DFT results

formula, symmetry, system, functional, remark, result
WC-type MoP, -, -, LDA, -, "density of states within about 0.2 eV of the Fermi level 0.381 states/eV per atom; mean Fermi velocity 6.348 10⁵ m/s; Drude plasma energy (mean over directions) 5.594 eV; Drude plasma energy (in the basal plane) 5.297 eV; Drude plasma energy (along c) 6.147 eV; resistivity times mean free path, ρλ (mean over directions) 11.03 10⁻¹⁶ Ω m²"
Hf2Sn3S4Se6, "P3m1, no. 156", -, evGW0@r2SCAN, -, computed smallest direct gap 1.884 eV
TiMoSSe3, "P3m1, no. 156", "+1.6% (0001) biaxial strain, out-of-plane dimension fixed", HISS, doubtful, computed band gap 0.3 eV
MgZn2SSe2, P3m1, -, HSE06, doubtful: it includes the strain energy of another functional's geometry, formation energy -0.9 eV/atom